First-principles data

| compound | case | method | remark | result |
|---|---|---|---|---|
| surface reaction H2O* + F* ⟶ HF* + OH* on the Rh(211) slab | - | r2SCAN+rVV10//rev-vdW-DF2 | not checked against measurements; the slab's lower magnetic state isn't used | energy change of the surface reaction, each species adsorbed on its own 0.22 eV |
| strained Si(001)-2x1:H (−3.0% in-plane, negative for compression) | reaction Ge (second layer) + Si (top layer) → Ge (top layer) + Si (second layer) (direct exchange between the top two layers; the two bonded atoms swap places directly, with no adatom or vacancy to help), 2.22 nm² simulation cell | r2SCAN+rVV10 | not checked against measurements | energy of reaction 0.09 eV |
| bare Pt(111) | reaction MoO2Cl2 → MoO2Cl* + Cl*, 1.07 nm² cell | RPBE//r2SCAN+rVV10 | not checked against measurements; its electronic state is in doubt | energy of the adsorbed products relative to the separated reactants 0.21 eV |
| amorphous In-Zn oxide (In:Zn = 1:2) | Zn atom (neighbours O at 1.89, 1.92 and 1.92 Å; nearest metal Zn at 3.06 Å; 2.65 Å from the defect) at an O vacancy (charge +2; the missing O was bonded to 1 In and 3 Zn; nearest metals In at 2.3 Å, Zn at 2.4 Å, Zn at 2.5 Å, Zn at 2.7 Å and Zn at 3.3 Å) | HSE06 ΔSCF on r2SCAN geometries | not checked against measurements; a learned potential made the glass; without the cell's charged background, about 0.2 eV higher per unit of positive charge | Zn 2p core-level binding energy shift relative to the Zn average in the defect-free film 0.68 eV |